compound & symmetry & system & method & remark & result \\
\hline
infinite-layer CaCuO$_2$ & - & (100) in-plane biaxial strain of +2% & PET-OMAD-S (machine-learned potential) & - & strain energy per atom 5.948 meV atom⁻¹; mean in-plane stress (negative in compression) 3.994 GPa \\
Ga$_2$S$_2$Te & I4$_1$md & uniaxially strained by +3% along [100] & PET-OMAD-S (machine-learned potential) & - & strain energy per atom 4.099 meV atom⁻¹; uniaxial stress (tension positive) 1.328 GPa \\
Ga5PAs4 & I-4m2 & -0.8% biaxial strain in the (001) plane & TM & doubtful: the cell may not be fully relaxed & strain energy per atom -0.872 meV atom⁻¹; mean in-plane stress (negative in compression) -0.943 GPa \\
Rb$_2$CaCl$_2$I$_2$ & I4/mmm & (001) in-plane biaxial strain of +1% & PBEsol & - & strain energy per atom 1.102 meV atom⁻¹; mean in-plane stress (negative in compression) 0.464 GPa \\
zincblende GaN & - & +4.5% [110]/[001] shear strain & PET-MAD-S 1.6 (machine-learned potential) & - & strain energy per atom 11.52 meV atom⁻¹; σ$_{shear}$ 7.206 GPa \\
Mg$_2$AgGaTe$_4$ & I$\bar{4}$2m & uniaxially strained by +4.5% along [001] & PBEsol & - & strain energy per atom 5.278 meV atom⁻¹; uniaxial stress (tension positive) 1.271 GPa \\
MgAl2SnO6 & R3 & +1% biaxial strain in the (0001) plane & rigid-ion Morse (force field) & - & strain energy per atom 2.720 meV atom⁻¹; mean in-plane stress (negative in compression) 4.413 GPa \\
Be$_3$ZnSeTe$_3$ & Pm & (100) in-plane biaxial strain of +2% & GFN1-xTB (tight binding) & - & strain energy per atom 9.289 meV atom⁻¹; mean in-plane stress (negative in compression) 3.265 GPa \\
Li$_7$TaO$_6$ & R3 & (0001) in-plane biaxial strain of -1.2% & PBEsol & - & strain energy per atom 1.525 meV atom⁻¹; mean in-plane stress (negative in compression) -2.266 GPa \\
HfAuCu$_4$ & F$\bar{4}$3m & +2% (001) biaxial strain, out-of-plane dimension fixed & PET-OMat-S (machine-learned potential) & - & strain energy per atom 10.42 meV atom⁻¹; mean in-plane stress (negative in compression) 5.723 GPa \\
TaVNi$_6$ & Cmmm & under uniaxial strain of +3% in the [100] direction, other dimensions fixed & PET-OMAD-S (machine-learned potential) & - & strain energy per atom 11.10 meV atom⁻¹; uniaxial stress (tension positive) 10.04 GPa \\
YAlN$_2$ & P3m1 & -1.5% (10$\bar{1}$0) biaxial strain, out-of-plane dimension fixed & PBEsol & - & strain energy per atom 6.646 meV atom⁻¹; mean in-plane stress (negative in compression) -5.024 GPa \\